Computed values

- GaNb2 [P-62m]: DFT-r2SCAN formation energy per atom -0.3 eV per atom
- AsNa2Rb [Fm-3m]: DFT (LDA) formation energy per atom -0.5 eV per atom
- GaInSe3 [Cc]: DFT-HSE06 formation energy per atom -0.7 eV per atom
- ScZr3Al2 [P-4m2]: vdW-DF-C09 (remark: doubtful: it includes the strain energy of another functional's geometry) formation energy per atom -0.2 eV per atom